DFT results

[PBE] delta-TiH2 in Fm-3m, (111) surface, 15.3 Å film: work function φ = 4.14 eV